r2SCAN with semicore states predicts that an O atom (bonded to 3 Ga at 1.84 to 2.07 Å) in am-Ga2O3 (sample 7, generated by quenching, no defect introduced) (remark: such values missed their lab check; a learned potential made the glass) has a ¹⁷O quadrupole coupling constant (C_Q) of 5.53 MHz.
LAK on r2SCAN geometries gives an O atom (neighbours Ga at 1.80 Å (which has 4 O), Ga at 1.86 Å (6 O), Ga at 2.33 Å (5 O); 3.69 Å from the defect) at an O vacancy (charge 0; the missing O was bonded to 3 Ga; nearest metals Ga at 1.3 Å, Ga at 1.4 Å, Ga at 3.0 Å, Ga at 3.2 Å and Ga at 3.5 Å) in a-GaZnO (Ga:Zn = 5:1) (remark: such values missed their lab check; a learned potential made the glass; includes a lasting rearrangement of the glass) a ¹⁷O quadrupole coupling constant (C_Q) of 3.89 MHz and an EFG asymmetry parameter η of 0.76.
r2SCAN gives an O atom (bonded to 1 In, 1 Ga and 2 Zn; 2.98 Å from the defect) at an O vacancy with one H 3.0 Å away (charge -1; as H on metal; the missing O was bonded to 2 In and 1 Zn; the metals nearest to the vacant site are In at 1.4 Å, In at 2.4 Å, Zn at 2.6 Å, Ga at 3.1 Å and In at 3.7 Å) in amorphous InGaZnO4 of low density (4.75 g/cm³) (remark: such values missed their lab check; a learned potential made the glass; metals trap two of the electrons, and in HSE06 such forms are almost never as stable as charge +1) a ¹⁷O quadrupole coupling constant (C_Q) of 2.26 MHz and an EFG asymmetry parameter η of 0.72.
LAK on r2SCAN geometries gives an O atom (bonded to 1 In, 1 Ga and 2 Zn; to 1 Ga and 2 Zn without the defect; 2.92 Å from the defect) at an O vacancy (charge +2; the missing O was bonded to 1 Ga and 2 Zn; nearest metals Zn at 2.0 Å, Ga at 2.4 Å, Zn at 2.7 Å, Zn at 2.8 Å and Ga at 3.3 Å) in amorphous indium gallium zinc oxide with an atomic ratio of In:Ga:Zn = 2:1:3 (remark: such values missed their lab check; a learned potential made the glass; includes a lasting rearrangement of the glass) a ¹⁷O quadrupole coupling constant (C_Q) of -2.23 MHz.
HSE06 on r2SCAN geometries gives an O atom (bonded to 1 Ga and 3 Zn; to 1 Ga and 2 Zn without the defect; 3.74 Å from the defect) at an O vacancy holding two H (charge +2; as one H on metal and a hydroxyl; the missing O was bonded to 4 Zn; nearest metals Zn at 1.8 Å, Zn at 1.9 Å, Zn at 2.1 Å, Zn at 2.4 Å and Zn at 3.4 Å) in a-GaZnO (Ga:Zn = 1:2) (remark: such values missed their lab check; a learned potential made the glass) a ¹⁷O quadrupole coupling constant (C_Q) of 3.82 MHz.
HSE06 on r2SCAN geometries gives an O atom (bonded to 4 In; 3.26 Å from the defect) at interstitial H (charge +1; as a hydroxyl; nearest metals In at 2.5 Å, In at 2.6 Å, In at 2.8 Å, Ga at 2.9 Å and In at 3.0 Å) in amorphous In-Ga oxide (In:Ga = 2:1) (remark: such values missed their lab check; a learned potential made the glass; includes a lasting rearrangement of the glass) a ¹⁷O quadrupole coupling constant (C_Q) of 1.39 MHz.
r2SCAN with semicore states gives an O atom (bonded to 2 In and 1 Ga at 1.81 to 2.18 Å) in amorphous In-Ga-Zn oxide (In:Ga:Zn = 2:3:1) (defect-free, quenched sample 8) (remark: such values missed their lab check; a learned potential made the glass) a ¹⁷O quadrupole coupling constant (C_Q) of 5.53 MHz.
HSE06 on r2SCAN geometries predicts that an O atom (bonded to 3 Ga; 3.57 Å from the defect) at interstitial H (charge -1; as a hydroxyl; nearest metals Zn at 2.4 Å, Zn at 2.5 Å, Ga at 2.6 Å, Zn at 2.7 Å and Ga at 2.9 Å) in a-GaZnO (Ga:Zn = 1:1) (remark: such values missed their lab check; a learned potential made the glass; metals trap two of the electrons) has a ¹⁷O quadrupole coupling constant (C_Q) of 5.77 MHz.